First-principles data

- YSrSi in I4/mmm, No. 139: GGA-PBEsol formation energy -0.47 eV per atom
- Pb₂SSe in R3̄m, No. 166: DFT-LDA formation energy -0.57 eV per atom
- Pb2SnSe2Te in P3m1: r²SCAN formation energy -0.53 eV per atom
- Se₂I in C2/m, No. 12: PBEsol+D3 (remark: doubtful: it includes the strain energy of another functional's geometry) formation energy -0.13 eV per atom
- CdAsP in C2: r2SCAN-L (remark: doubtful: it includes the strain energy of another functional's geometry) formation energy -0.14 eV per atom
- Li2GeF6 in P-31m: TM formation energy -2.82 eV per atom
- AlTlO₂ in P6₃/mmc, No. 194: DFT-LDA formation energy -2.24 eV per atom
- Pb₆PtPdSr₂ in Amm2, No. 38: PET-OMAD-S (machine-learned potential) formation energy -0.37 eV per atom
- Heusler SnPd₂Ti in Fm3̄m, No. 225: TPSS formation energy -0.64 eV per atom
- LaGeS in P4/nmm, No. 129: GGA-PBEsol formation energy -1.43 eV per atom
- HgCd₂Mg₂Te₅ in Imm2, No. 44: MACE-MPA-0 (machine-learned potential) formation energy -0.59 eV per atom
- VWSe₂Te₂ in P3m1, No. 156: GGA-PBEsol (remark: doubtful: it includes the strain energy of another functional's geometry) formation energy -0.36 eV per atom
- Ru₄Nb₅Hf₃ in I4/mmm, No. 139: MACE-MPA-0 (machine-learned potential) formation energy -0.27 eV per atom
- BaHf2As2 in I4/mmm: OFR2 formation energy -0.91 eV per atom
- In₂Cu₃Ag in P3m1, No. 156: r2SCAN-L formation energy 0.20 eV per atom
- Cs2SnF3Br in I4mm: r2SCAN+D3(BJ) (remark: doubtful: it includes the strain energy of another functional's geometry) formation energy -2.52 eV per atom
- GaPd₂Mg in P4/mmm, No. 123: DFT-LDA formation energy -0.73 eV per atom
- BeNaP in P6₃/mmc, No. 194: r²SCAN formation energy -0.59 eV per atom
- AlCa₄As in P4/mmm, No. 123: r²SCAN formation energy -0.63 eV per atom
- Ga₂PdPtSr in I4̄m2, No. 119: DFT-LDA formation energy -0.79 eV per atom
- double perovskite CaHe₂ZrF₆: GGA-PBEsol formation energy -3.07 eV per atom
- ZnAuRhZr in I4̄m2, No. 119: MACE-MPA-0 (machine-learned potential) formation energy -0.56 eV per atom
- TiHf₂Se₆ in C2/m, No. 12: rVV10 formation energy -1.19 eV per atom
- GeSn₈C in R3m, No. 160: GGA-PBEsol formation energy 0.38 eV per atom